Computed values

Within HSE06 hybrid DFT, Ta2CoNi5Al4 (space group I4/mmm) is found to have a computed band gap E_g of 0.00 eV.
Within HSE12, the (001) surface of Zr2Ti2N3 (space group C2/m) (10.2 Å film) is found to have a computed band gap E_g of 0.00 eV.
The (100) surface of Pb3Sn2SeTe4 (space group Imm2) (4.5 Å film) was studied in HSE06 hybrid DFT, where its computed band gap E_g equals 1.37 eV.
A (001) slab of NiPt3Ta (space group C2/c) (t_film = 8.9 Å) was studied in DFT (PBEsol), where its computed band gap E_g equals 0.00 eV.